First-principles data

At the ωB97M-V//ωB97X-D3(BJ) level, the gas-phase ion-pair formation e⁻ + GaCl(NEt2) → GaCl⁻ + NEt2⁺ (rearranged) + e⁻ (remark: not checked against measurements) shows a 0 K thermochemical threshold energy of 5.66 eV.